{"compound": "LiF2H", "space_group": "R-3m", "system": "(10-10) surface, 5.2 Å film", "method": "DFT-r2SCAN", "ionization energy [eV]": 8.78}
{"compound": "Hg2CdS2Se", "space_group": "Cmc2_1", "system": "(010) surface, 7.3 Å film", "method": "DFT-PBEsol", "ionization energy [eV]": 5.60}
{"compound": "PbSn2SSe2", "space_group": "I4/mmm", "system": "(110) surface, 5.9 Å film", "method": "DFT-r2SCAN", "ionization energy [eV]": 4.14}
{"compound": "HgGa2Se2", "system": "(010) film, about 9 Å thick ({11-20} on the underlying hexagonal axes), with S for the outermost Se", "method": "TASK", "ionization energy [eV]": 5.35}
{"compound": "germanium ditelluride", "space_group": "C2/c", "system": "(001) surface, 14.4 Å film", "method": "HSE12s", "remark": "doubtful: this k-mesh is coarse for a metal", "ionization energy [eV]": 5.86}
{"compound": "SrMg2F6", "space_group": "P-31m", "system": "(11-20) surface, 5.2 Å film", "method": "DFT-PBEsol", "ionization energy [eV]": 8.40}
{"compound": "Hf2SnSe6", "space_group": "P-31m", "system": "sheet, 1 layer", "method": "TASK", "ionization energy [eV]": 6.24}
{"compound": "Tl4HgS2", "space_group": "P-1", "system": "(100) surface, 7.8 Å film", "method": "HISS+SOC", "ionization energy [eV]": 4.95}
{"compound": "Zn3S2Se", "space_group": "Cmc2_1", "system": "(110) surface, 7.6 Å film", "method": "r2SCAN+SOC", "ionization energy [eV]": 6.30}
{"compound": "magnesium dicarbide", "space_group": "P4_2/mnm", "system": "(100) surface, 3.9 Å film", "method": "DFT (LDA)", "ionization energy [eV]": 6.71}
{"compound": "ordered Cd0.6Zn0.4Se0.4Te0.6", "space_group": "Imm2", "system": "(100) surface, 8.7 Å film", "method": "DFT (LDA)", "ionization energy [eV]": 5.45}
{"compound": "Cs2YbCl4", "space_group": "I4/mmm", "system": "(100) surface, 10.6 Å film", "method": "DFT-HSE06", "remark": "doubtful", "ionization energy [eV]": 3.75}
{"compound": "NaLiZnSe2", "space_group": "C2/m", "system": "(110) surface, 11.4 Å film", "method": "DFT-r2SCAN", "ionization energy [eV]": 5.29}
{"compound": "BeCs2O2", "space_group": "C2/m", "system": "(010) surface, 5.9 Å film", "method": "DFT-PBEsol", "ionization energy [eV]": 3.00}
{"compound": "KZnP", "system": "(11-20) film, about 10 Å thick (on the ordered crystal's own axes), with Na for the outermost K", "method": "DFT-HSE06", "ionization energy [eV]": 4.22}
{"compound": "ordered Pb2CdSe2.5Te0.5", "space_group": "P-3m1", "system": "(10-10) surface, 7.4 Å film", "method": "DFT-r2SCAN", "ionization energy [eV]": 4.94}
{"compound": "MgK2H4", "space_group": "I4/mmm", "system": "(001) surface, 20.1 Å film", "method": "BEEF-vdW", "ionization energy [eV]": 3.90}
{"compound": "ordered Cd0.4Zn0.6S0.4Te0.6", "space_group": "R3m", "system": "(11-20) surface, 4.2 Å film", "method": "HISS", "ionization energy [eV]": 6.43}
{"compound": "AlIn2Sb3", "space_group": "Imm2", "system": "(010) surface, 20.3 Å film", "method": "DFT-r2SCAN", "ionization energy [eV]": 4.79}
{"compound": "protactinium(IV) chloride", "space_group": "I4_1/amd", "system": "(110) surface, 11.7 Å film", "method": "DFT-HSE06", "ionization energy [eV]": 6.84}
{"compound": "ordered K0.6Na0.4I", "space_group": "Immm", "system": "(010) surface, 6.8 Å film", "method": "r2SCAN+D3(BJ)-ATM", "ionization energy [eV]": 6.07}
{"compound": "ordered Cd0.4Hg0.6S0.2Te0.8", "space_group": "Cm", "system": "(010) surface, 4.5 Å film", "method": "DFT-HSE06", "ionization energy [eV]": 5.75}
{"compound": "ZrP2O6F2", "system": "ultrathin sheet", "method": "HISS", "ionization energy [eV]": 9.92}
{"compound": "PdPt3S8", "space_group": "R-3m", "system": "ultrathin sheet, 2 layers", "method": "DFT (LDA)", "ionization energy [eV]": 6.15}
{"compound": "Sn2CaO3", "space_group": "Pnma", "system": "ultrathin sheet, 2 layers", "method": "MS0", "ionization energy [eV]": 5.02}
{"compound": "ordered Cd0.8Hg0.2S", "space_group": "Imm2", "system": "(010) surface, 10.3 Å film", "method": "DFT-r2SCAN", "ionization energy [eV]": 6.07}
{"compound": "MgCaSbI", "space_group": "R-3m", "system": "ultrathin sheet, 1 layer", "method": "HSE12+SOC", "ionization energy [eV]": 5.49}
{"compound": "ordered Cd0.2Zn0.8S0.4Se0.6", "space_group": "Imm2", "system": "(100) surface, 3.9 Å film", "method": "r2SCAN+D3(BJ)-ATM", "ionization energy [eV]": 6.08}
{"compound": "RbCeSe2", "space_group": "R-3m", "system": "(11-20) surface, 4.3 Å film", "method": "DFT-PBEsol", "ionization energy [eV]": 2.86}
{"compound": "Pb5S2Se3", "space_group": "Immm", "system": "(010) surface, 12.1 Å film", "method": "DFT (LDA)", "ionization energy [eV]": 4.66}
{"compound": "Hf4ZrS10", "space_group": "C2/m", "system": "sheet, 2 layers", "method": "optB86b-vdW", "ionization energy [eV]": 6.50}
{"compound": "GaAuS2", "space_group": "Cc", "system": "(010) surface, 8.4 Å film", "method": "DFT-r2SCAN", "ionization energy [eV]": 5.90}